Crystal & Functional & Calculated smallest direct gap [eV] & measured \\
\hline
rock-salt CdS & HSE06 & 2.724 & CdS (hexagonal, P63mc): band gap = 2.53 eV \\